According to r2SCAN ΔSCF on r2SCAN+rVV10 geometries, a surface N atom (bonded to 2 H, and to Si of the adsorbate; donating an H bond to N; 2.8 Å above the adsorbate-free surface's top heavy atom) beside reacted Si2Cl6 (split into Cl5H2NSi2 (with NH2 from the slab, with no bond to the surface) and Cl (on Al)) on NH2-terminated AlN(0001) with NH3 replacing NH2 on one in four of the top Al atoms (coverage 1.00 per nm²) (remark: its lab check passed, but had no case like this; the slab has an unscreened polarization field; other products may be lower) has a final-state (screening) contribution to the N 1s binding energy shift from the substrate line of 1.11 eV.